When the initial uptake of tetrakis(tert-butoxo)hafnium after the inhibitor aniline (100 Pa; a layer with a one-molecule gap in each cell wherever it stays) on bare Cu(111) surface versus an amorphous Si<sub>3</sub>N<sub>4</sub> surface with 4.3 NH<sub>2</sub> per nm² and 4.3 NH per nm² (precursor at 10 Pa) is calculated with transition-state theory on r2SCAN+rVV10 (no better than guessing on published processes) (remark: this method missed its lab check on sticking probabilities; first steps on ideal surfaces, not a film's selectivity; one patch of a glass that a learned potential made; the slab has a lower form; this approach missed its lab check on selectivity; uptake on Cu(111) is rough), the log10 of the uptake rate on Cu(111) over that on Si3N4 (150 °C) is -33.6 and the log10 of the uptake rate on Cu(111) over that on Si3N4 (250 °C) is -27.6.